Computed values

| compound | space group | case | functional | result |
|---|---|---|---|---|
| TiZnN2 | I-42d, #122 | under +1.12% shear between [001] and [100] | DD-PBE0 | computed smallest direct gap 3.551 eV |
| PbAg2SrCl6 | R-3, #148 | at 1.5 GPa | HISS | computed smallest direct gap 5.334 eV |
| InGaSc3N5 | Imm2, #44 | - | HSEsol+SOC | computed smallest direct gap 2.175 eV |
| Rb2Cs2OAt2 | I4/mmm, #139 | - | HSE | computed smallest direct gap 2.021 eV; hole mass (harmonic mean over directions) 1.623 m_e; shear modulus (Hill average) 4.23 GPa; Young's modulus (Hill average) 11.06 GPa; elastic constant C11 19.77 GPa; elastic constant C12 6.71 GPa |